SrGaAs (space group P3m1, no. 156), at the lattice parameters of SrGaSb by HSE06 => calculated smallest valence-to-conduction band gap at the same k-point 1.095 eV
ordered Hf0.75Ti0.25O2 (space group C2/m, no. 12), (001) biaxial strain, ε = -1.6% by r²SCAN => calculated smallest valence-to-conduction band gap at the same k-point 3.072 eV
In4AlP4As (space group Imm2, no. 44) by r²SCAN+D3(BJ) => calculated smallest valence-to-conduction band gap at the same k-point 1.291 eV
In2Ga2PAs3 (space group P3m1, no. 156) by CAM-B3LYP => calculated smallest valence-to-conduction band gap at the same k-point 2.730 eV
lanthanum yttriate (space group R-3, no. 148) by rVV10 => calculated smallest valence-to-conduction band gap at the same k-point 4.178 eV
MgCd2Se3 (space group Cmc21, no. 36), (001) biaxial strain, ε = -2% by HSE06 => calculated smallest valence-to-conduction band gap at the same k-point 2.196 eV, elastic strain energy 6.019 meV per atom, average in-plane stress (σxx + σyy)/2 (tensile > 0) -1.741 GPa
orthorhombic calcium metagermanate perovskite, (100) biaxial strain, ε = -2.25% by HSE06 => calculated smallest valence-to-conduction band gap at the same k-point 4.431 eV
Al2SnS (space group I-42d, no. 122) by DSH => calculated smallest valence-to-conduction band gap at the same k-point 1.854 eV